First-principles data

Mg2VSbO6 (space group R3) | r²SCAN+SOC | m<sub>L</sub>(V) with the spin axis along [−0.10 −0.04 1]: -0.027 μB | m<sub>L</sub>(V) with the spin axis along [0.12 1 0]: -0.035 μB
CsMnGe<sub>2</sub>Br<sub>8</sub> (space group P-1) | r²SCAN+SOC | m<sub>L</sub>(Mn) with the spin axis along [−0.72 1 −0.51]: 0.041 μB | m<sub>L</sub>(Mn) with the spin axis along [1 −0.13 −0.32]: 0.027 μB
TaFe<sub>2</sub>Pt<sub>9</sub> (space group P4/mmm) | r²SCAN+SOC | m<sub>L</sub>(Fe) with spins along the a direction: 0.069 μB | m<sub>orb</sub>(Fe) for M ∥ b: 0.066 μB
FeIr<sub>5</sub> (space group Amm2) | r²SCAN+SOC | m<sub>L</sub>(Fe) with spins along the a direction: 0.100 μB | m<sub>orb</sub>(Fe) for M ∥ b: 0.084 μB
ZrMnPd<sub>6</sub> (space group P4/mmm) | r²SCAN+SOC | m<sub>L</sub>(Mn) with spins along the c direction: 0.013 μB | m<sub>L</sub>(Mn) with spins along the a direction: 0.013 μB
VPd<sub>11</sub> (space group Cmmm) | r²SCAN+SOC | m<sub>L</sub>(V) with spins along the a direction: 0.010 μB | m<sub>L</sub>(V) with spins along the c direction: 0.013 μB
Cr<sub>2</sub>Rh<sub>9</sub>Pd (space group P4/mmm) | r²SCAN+SOC | m<sub>L</sub>(Cr) with spins along the c direction: 0.010 μB | m<sub>L</sub>(Pd) with spins along the c direction: 0.013 μB | m<sub>L</sub>(Cr) with spins along the a direction: 0.009 μB | m<sub>L</sub>(Pd) with spins along the a direction: 0.018 μB
W2Fe3Ir4 (space group C2/m) | r²SCAN+SOC | m<sub>L</sub>(W) with the spin axis along [1 0 0.29]: 0.008 μB | m<sub>orb</sub>(W) for M ∥ b: -0.010 μB
Sc<sub>4</sub>MnAg<sub>3</sub> (space group P4/mmm) | r²SCAN+SOC | m<sub>L</sub>(Mn) with spins along the c direction: 0.014 μB | m<sub>L</sub>(Mn) with spins along the a direction: 0.012 μB
VCoNiIr (space group Pmmm) | r²SCAN+SOC | m<sub>L</sub>(Ir) with spins along the c direction: 0.048 μB
Fe<sub>6</sub>Ni<sub>5</sub>Pt (space group Cmmm) | r²SCAN+SOC | m<sub>L</sub>(Pt) with spins along the c direction: 0.082 μB | m<sub>orb</sub>(Pt) for M ∥ b: 0.081 μB
Ni<sub>2</sub>RuRh<sub>3</sub> (space group Fddd) | r²SCAN+SOC | m<sub>L</sub>(Ru) with spins along the c direction: 0.011 μB | m<sub>orb</sub>(Ni) for M ∥ b: 0.049 μB | m<sub>orb</sub>(Ru) for M ∥ b: 0.007 μB
MgMnV2O6 (space group C2/c) | r²SCAN+SOC | m<sub>L</sub>(V) with the spin axis along [−0.13 0 1]: -0.013 μB
CrRh6Al (space group P4/mmm) | r²SCAN+SOC | m<sub>L</sub>(Cr) with spins along the c direction: 0.011 μB | m<sub>L</sub>(Cr) with spins along the a direction: 0.017 μB
Ag2FeF5 (space group Immm) | r²SCAN+SOC | m<sub>L</sub>(Fe) with the spin axis along [0.04 1 0]: 0.014 μB | m<sub>L</sub>(Fe) with spins along the c direction: 0.013 μB
MoCrMn (space group Imma) | r²SCAN+SOC | m<sub>L</sub>(Mo) with spins along the a direction: 0.018 μB | m<sub>L</sub>(Cr) with spins along the a direction: -0.016 μB | m<sub>L</sub>(Mn) with spins along the a direction: 0.020 μB | m<sub>L</sub>(Mo) with spins along the c direction: 0.009 μB | m<sub>L</sub>(Cr) with spins along the c direction: -0.015 μB | m<sub>L</sub>(Mn) with spins along the c direction: 0.020 μB
V<sub>2</sub>Pd<sub>3</sub>Pt (space group Pmm2) | r²SCAN+SOC | m<sub>L</sub>(Pt) with the spin axis along [0.65 1 0]: 0.016 μB
MnNi9Cu2 (space group P4/mmm) | r²SCAN+SOC | m<sub>L</sub>(Mn) with spins along the c direction: 0.013 μB | m<sub>L</sub>(Mn) with spins along the a direction: 0.014 μB
Sr2FeO3Br (space group P4/nmm) | r²SCAN+SOC | m<sub>L</sub>(Fe) with spins along the c direction: 0.017 μB | orbital magnetic moment of iron with spins along [110]: 0.018 μB
CuMnNbS<sub>4</sub> (space group Imma) | r²SCAN+SOC | m<sub>L</sub>(Mn) with spins along the c direction: 0.001 μB | m<sub>L</sub>(Mn) with spins along the a direction: 0.003 μB
TiBi (space group P6<sub>3</sub>/mmc) | r²SCAN+SOC | m<sub>L</sub>(Ti) with spins along the a direction: -0.070 μB | orbital magnetic moment of titanium with spins along [120]: -0.040 μB
MnNiPtAl (space group I-4m2) | r²SCAN+SOC | m<sub>L</sub>(Mn) with spins along the c direction: 0.031 μB | m<sub>L</sub>(Ni) with spins along the c direction: 0.029 μB | m<sub>L</sub>(Pt) with spins along the c direction: 0.050 μB | m<sub>L</sub>(Al) with spins along the c direction: -0.006 μB | m<sub>L</sub>(Mn) with spins along the a direction: 0.023 μB | m<sub>L</sub>(Ni) with spins along the a direction: 0.020 μB
FePt<sub>9</sub>Zn<sub>2</sub> (space group P4/mmm) | r²SCAN+SOC | m<sub>L</sub>(Fe) with spins along the c direction: 0.058 μB | orbital magnetic moment of iron with spins along [110]: 0.055 μB
BaFe(AsO4)2 (space group C2/m) | r²SCAN+SOC | m<sub>L</sub>(Fe) with the spin axis along [−0.10 0.04 1]: 0.004 μB | m<sub>L</sub>(Fe) with the spin axis along [−0.01 1 −0.02]: 0.002 μB
ZnMnO<sub>3</sub> (space group C2/m) | r²SCAN+SOC | m<sub>L</sub>(Mn) with the spin axis along [0.15 0 1]: -0.014 μB
Cr2TiSe4 (space group C2/m) | r²SCAN+SOC | m<sub>L</sub>(Ti) with the spin axis along [1 0 0.97]: -0.033 μB | m<sub>orb</sub>(Ti) for M ∥ b: -0.019 μB
Sc<sub>3</sub>Zr<sub>3</sub>MnBi<sub>2</sub> (space group P-62m) | r²SCAN+SOC | orbital magnetic moment of scandium with spins along [120]: -0.006 μB | orbital magnetic moment of zirconium with spins along [120]: -0.008 μB | orbital magnetic moment of manganese with spins along [120]: -0.003 μB | m<sub>L</sub>(Sc) with spins along the a direction: -0.006 μB | m<sub>L</sub>(Zr) with spins along the a direction: -0.004 μB | m<sub>L</sub>(Mn) with spins along the a direction: -0.002 μB
Fe<sub>6</sub>Ni<sub>5</sub>Rh (space group Cmmm) | r²SCAN+SOC | m<sub>L</sub>(Rh) with spins along the c direction: 0.037 μB | m<sub>L</sub>(Rh) with spins along the a direction: 0.036 μB
Suzuki phase Na<sub>6</sub>MnCl<sub>8</sub> | r²SCAN+SOC | m<sub>L</sub>(Mn) with spins along the c direction: 0.005 μB | m<sub>L</sub>(Mn) with spins along the a direction: 0.005 μB
MoMn5Co6 (space group Immm) | r²SCAN+SOC | m<sub>L</sub>(Mo) with spins along the c direction: 0.008 μB | m<sub>orb</sub>(Mo) for M ∥ b: 0.009 μB
BaMn(PO<sub>4</sub>)<sub>2</sub> (space group P-3) | r²SCAN+SOC | m<sub>L</sub>(Mn) with spins along the c direction: -0.016 μB | m<sub>L</sub>(Mn) with spins along the a direction: -0.016 μB
orthorhombic MnCoSi (space group Pnma) | r²SCAN+SOC | m<sub>L</sub>(Mn) with spins along the a direction: 0.020 μB | m<sub>L</sub>(Co) with spins along the a direction: 0.029 μB | m<sub>L</sub>(Mn) with spins along the c direction: 0.017 μB